DFT results

## rhombohedral CdLa₂MnO₆ in #146, R3 order with 71% unlike pairs
r²SCAN results
V/N: 13.6 Å³ per atom